We ran r²SCAN on Ge2V in P6222 and found that its frequency of the highest phonon mode is 298 1/cm, its ⟨ω_ph⟩ is 194 1/cm, its Θ_D from the first moment of the phonon DOS is 372 K, its maximum phonon gap is 0 1/cm, its zero-point energy is 36.0 meV atom⁻¹ and its constant-volume specific heat (Cv, 298 K) is 0.353 J/(g K).
When BaYTe2F in P4/mmm is calculated with r2SCAN+rVV10, the frequency of the highest phonon mode is 489 1/cm, the frequency of the highest longitudinal optical (LO) mode at the Γ point is 442 1/cm, the ⟨ω_ph⟩ is 125 1/cm, the Θ_D from the first moment of the phonon DOS is 241 K, the maximum phonon gap is 148 1/cm and the zero-point energy is 23.3 meV atom⁻¹.
We ran r²SCAN on In8O8Pt in Fm-3m and found that its frequency of the highest phonon mode is 626 1/cm, its ⟨ω_ph⟩ is 273 1/cm, its Θ_D from the first moment of the phonon DOS is 524 K, its maximum phonon gap is 31 1/cm, its zero-point energy is 50.8 meV atom⁻¹ and its constant-volume specific heat (Cv, 298 K) is 0.287 J/(g K).
We ran r²SCAN on TaPt3 in Pmmn and found that its frequency of the highest phonon mode is 183 1/cm, its ⟨ω_ph⟩ is 122 1/cm, its Θ_D from the first moment of the phonon DOS is 235 K, its maximum phonon gap is 0 1/cm, its zero-point energy is 22.7 meV atom⁻¹ and its constant-volume specific heat (Cv, 298 K) is 0.126 J/(g K).
We ran r²SCAN on CdAl4O7 in C2/c and found that its frequency of the highest phonon mode is 989 1/cm, its frequency of the highest longitudinal optical (LO) mode at the Γ point is 989 1/cm, its ⟨ω_ph⟩ is 459 1/cm, its Θ_D from the first moment of the phonon DOS is 880 K, its maximum phonon gap is 0 1/cm and its zero-point energy is 85.3 meV atom⁻¹.
When Sn3P2Se6 in P-3 is calculated with r2SCAN+rVV10 (remark: has imaginary modes; may be too low, without LO-TO splitting), the frequency of the highest phonon mode is 368 1/cm.
When AlO6Sr2W in I4/mmm is calculated with r2SCAN+U, the frequency of the highest phonon mode is 876 1/cm, the ⟨ω_ph⟩ is 343 1/cm, the Θ_D from the first moment of the phonon DOS is 657 K, the maximum phonon gap is 55 1/cm, the zero-point energy is 63.7 meV atom⁻¹ and the constant-volume specific heat (Cv, 298 K) is 0.403 J/(g K).
We ran r²SCAN on CaCuO7P2 in P21/c and found that its frequency of the highest phonon mode is 1212 1/cm, its frequency of the highest longitudinal optical (LO) mode at the Γ point is 1212 1/cm, its ⟨ω_ph⟩ is 484 1/cm, its Θ_D from the first moment of the phonon DOS is 929 K, its maximum phonon gap is 156 1/cm and its zero-point energy is 90.1 meV atom⁻¹.